Calculated properties

According to r2SCAN+rVV10//rev-vdW-DF2, the reaction Ni(Me-amd)* + H* → Ni* + HMe-amd* on Ni(111) (HMe-amd: N,N'-dimethylacetamidine, Me-amd: N,N'-dimethylacetamidinate) (remark: the same calculation in rev-vdW-DF2 missed its lab check) has an activation barrier from the separately adsorbed reactants of 1.38 eV.

According to ωB97M-V/C-PCM//B3LYP-D4, the NH3-assisted H2O2 oxidation of the Si-Si bond of the Si model cluster Si(OH)3-SiH3 in aqueous solution (multi-step oxidation pathway, 3 extra explicit waters, 1 mol L⁻¹ pre-associated etchant) (remark: this method missed its lab check) has a Gibbs energy barrier at 25 °C (largest rise from the reactants or any minimum reached first) of 55.0 kJ/mol and a log10 of the Eyring rate per bond in s⁻¹ (25 °C, 1 mol/L of preassociated etchant) of 3.2.

At the r²SCAN level, one added water molecule (whole or as two hydroxyls) in amorphous In-Ga-Zn oxide (In:Ga:Zn = 1:4:1) (at a site beside a void where it rests at charge 0 as two hydroxyls, with O bonded to Ga at 1.97 Å, In at 2.19 Å, and O bonded to Ga at 1.97 Å, Ga at 2.04 Å, Zn at 2.44 Å) (remark: a learned potential made the glass; not checked against measurements, and a related check on crystals missed; one site in one model; includes a lasting rearrangement of the glass) shows an energy as two hydroxyls less that as the whole molecule of -0.28 eV.

At the ωB97X-D3(BJ) level, gaseous YH2⁻ (singlet, anion of: yttrium dihydride) shows a harmonic wavenumber (mode 1 of 3 in ascending order) of 344 cm-1, a harmonic wavenumber (mode 2 of 3 in ascending order) of 1242 cm-1 and a harmonic wavenumber (mode 3 of 3 in ascending order) of 1320 cm-1.

At the HISS level, hydrogen interstitial (H_i) in amorphous In-Zn oxide with In:Zn = 1:5 (realization no. 5 of the 150-atom cell, electron chemical potential at the CBM, atomic reference ½H2) (remark: a learned potential made the glass; not checked against measurements) shows a formation energy at the most stable site (charge +1) of -0.77 eV and a formation energy at the most stable site (charge -1, counting only the hydride at -1) of 0.24 eV.

At the PBE0-D3(BJ)//ωB97X-D3(BJ) level, the gas-phase dissociation SiF3(dmae) → SiF3 + dmae (dmae: 2-dimethylaminoethoxo) (remark: not checked against measurements) shows a bond dissociation energy at 0 K of 5.23 eV.

According to r2SCAN+rVV10, a free-standing (101) film of 4 cation layers cut from polar orthorhombic (Pca21) HfO2 (polar axis c, with 1 × (OH⁻ added on the positive face and H⁺ added on the negative face) per 36 Å² cell) (remark: not checked against measurements; sensitive to the arrangement of H; the k-mesh can miss a band edge) has an electron affinity (from the bulk band edge, polarization's positive face) of 1.54 eV and an electron affinity (from the bulk band edge, polarization's negative face) of 1.67 eV.

At the LDA on r2SCAN+rVV10 geometries level, a free-standing (100) film of 8 cation layers cut from tetragonal (P42/nmc) ZrO2 (indexed on a 3.6 × 3.6 × 5.2 Å cell, 1×2 cell, bare) (remark: not checked against measurements) shows an energy of the crystal that it was cut from relative to the bulk monoclinic (P21/c) phase of 54.7 meV per cation.

At the r2SCAN-D4//ωB97X-D3(BJ) level, the gas-phase dissociative electron attachment e⁻ + GaMe(SMe) → Ga(SMe) + CH3⁻ (remark: not checked against measurements) shows a thermochemical threshold energy at 0 K of 1.34 eV.

At the HSE level, an O atom (bonded to 4 Hf at 2.08 to 2.31 Å; 2.8 Å into the amorphous HfO2 from the interface) in a stack of HfO2/GaAs(001) stack (Ga-terminated substrate) (remark: one small model of the interface) shows an intrinsic-atomic-orbital (IAO) charge of O (ground state) of -0.81 e.

According to r2SCAN+rVV10//rev-vdW-DF2, the CH3NCH2/TiSi2(021) adsorption system (C49 phase, Si outermost layer, axes ordered a < c < b) (remark: the same calculation in rev-vdW-DF2 missed its lab check on binding energies) has a harmonic free energy of adsorption at 10 Pa (200 °C) of -0.49 eV, a harmonic free energy of adsorption at 10 Pa (300 °C) of -0.21 eV and a harmonic free energy of adsorption at 10 Pa (400 °C) of 0.07 eV.

At the r2SCAN+rVV10 level, Pt_3/4H-SiC(0001) with each topmost Si atom capped by one H (lowest-energy isomer located, incl. any surface reaction) (remark: it reacts with the surface, and a lower structure may well be missing) shows a shortest Pt-Pt distance within the cluster of 2.62 Å, a shortest distance to a surface H atom of 1.56 Å, a net Bader charge on the cluster of -1.85 e, a net Hirshfeld spin moment on the cluster of 0.0 μB and an adhesion energy against the free cluster frozen in this shape (positive if bound) of 8.40 eV.

At the HSE06 on r2SCAN geometries level, Mg interstitial in amorphous SiBCN with an H content of 8% (lowest-energy site per supercell, averaged over supercells) (remark: not checked against measurements; the glass is a bond-switching model; the guest binds to a flaw of the glass in some cells; a charge between them is left out, as it didn't stay on the guest) shows a transition level above valence band (+2/0) of 0.71 eV.

At the r2SCAN+rVV10 level, polar o-HfO2 with 6.25% of the cations replaced by Mn and 3.12% of the O sites left vacant as compensation (stress-free, single Hf30Mn2O62 special quasirandom structure, lowest-barrier path found without constraints for polarization reversal in 32 formula units) shows a volume per cation site (at the transition state) of 32.89 Å³ and a computed band gap (at the transition state) of 2.2 eV.

According to r²SCAN, the coherent twin boundary on (111) in Ge [Fd-3m] (biaxially stretched by 2% in the plane) (remark: not checked against measurements) has a fault energy of 45.9 mJ/m².

At the B2GP-PLYP-D3(BJ)//ωB97X-D3(BJ) level, gaseous PtO2 (name: platinum dioxide) (remark: not checked against measurements; the double hybrid and the other functionals disagree) shows a vertical ionization energy of 13.06 eV and an anion vertical detachment energy of 3.91 eV.

At the r2SCAN+rVV10 level, the reaction F* + BuSH → SBu* + HF (BuSH = butanethiol) on amorphous SiO2 with 4.1 × 10¹⁴ F atoms/cm² (surface cell area 1.45 nm²) (remark: one patch of a glass that a learned potential made; the slab has a lower form) shows a Bader charge of the reacting Si atom at the transition state of 3.27 e, a Bader charge of the reacting F atom at the transition state of -0.77 e, a Bader charge of the reacting S atom at the transition state of -0.62 e and a Bader charge of the reacting H atom at the transition state of 0.48 e.

According to a mean-field microkinetic model on rev-vdW-DF2 (worse than guessing on published processes), thermal atomic layer deposition of Ir on Ir(111) using IrH(CO)4, O2 and NH3, pulsed in that order (doses: 10 Pa for 2 s then 100 Pa for 10 s then 100 Pa for 10 s, with 5 s purges) (remark: this model missed its lab check; the model has no sink for the precursor's carbon, so any that stays limits growth; unlimited, CVD-like growth from an endless supply of gas) has a net Ir growth per cycle (100 °C) of 6.3 atoms/nm², a net Ir growth per cycle (200 °C) of 1800 atoms/nm² and a net Ir growth per cycle (300 °C) of 120000 atoms/nm².

According to r²SCAN, an interstitial Co atom in α-Al2O3 (total magnetization (μB): 2 for q = +3, 3 for q = +2, metastable minimum for q = +3) (remark: a lower electronic state was found) has a mass-weighted displacement ΔQ between the charge states (+3/+2) of 1.21 amu^½ Å and a largest displacement of an atom between the charge states (+3/+2) of 0.11 Å.

According to transition-state theory on RPBE//r2SCAN+rVV10, the etch step (*N)2(*NH)Si(CH3) + HF(g) + H2O(g) → (*N)2(*NH)SiF + CH4(g) + H2O(g) (HF replacing CH3, with H2O as the proton's relay) on β-Si3N4(0001) with NH2 and NH coverages of 6.0 and 6.0 nm⁻² (cell area 1.50 nm²) (remark: r2SCAN+rVV10 missed its lab check on barriers) has a log10 of the rate constant of crossing the barrier in s⁻¹ (from the adsorbed state, 25 °C) of -20.4, a log10 of the rate constant of crossing the barrier in s⁻¹ (from the adsorbed state, 250 °C) of -6.3 and a log10 of the rate constant of crossing the barrier in s⁻¹ (from the adsorbed state, 600 °C) of 1.2.

According to HISS, an O vacancy plus 2 extra H atoms near the interface between (001)-oriented bixbyite In2O3 and an amorphous Al2O3 overlayer (distance to interface 1: 7.3 Å, bixbyite In2O3 side) (remark: one site in one model; a metastable level in HSE06; the passivant doesn't stay bonded at the defect; the same calculation in HSE06 missed its lab check) has a transition level above valence band of bixbyite In2O3 (+3/+2) of 2.48 eV.

At the r²SCAN level, InGaZnO4 (R3m) with Si on 11.1% of the In sites (1.4×10²¹ cm⁻³) (crystal with Ga and Zn in separate layers, periodic array of neutral dopants, at the undoped r2SCAN lattice, no spin-orbit coupling) (remark: not checked against measurements) shows a Fermi level above the conduction band edge (undoped host with as many electrons in jellium) of 1.344 eV.

At the PBEsol ΔSCF on r2SCAN geometries level, an interstitial H atom in rutile TiO2 [P42/mnm] (charge +1, atom: Ti with 6 O at 1.86 to 2.11 Å and 1 H at 2.37 Å, 2.4 Å from the defect) (remark: such values missed their lab check, which had only other elements) shows a core-level Ti 2p binding-energy shift (relative to the perfect crystal) of -0.13 eV.

At the B2GP-PLYP-D3(BJ)//ωB97X-D3(BJ) level, the gas-phase dissociation ZnEt(CF3) → Zn(CF3) + C2H5 (remark: not checked against measurements) shows a bond dissociation energy at 0 K of 2.85 eV.